Simulation summary

crystal, space group, method, net magnetic moment μ [μB per atom]
orthorhombic Zr2Ga3Te, Cmcm, r²SCAN+rVV10, 0.00
cubic yttrium platinum bismuth, F-43m, r²SCAN+rVV10, 0.00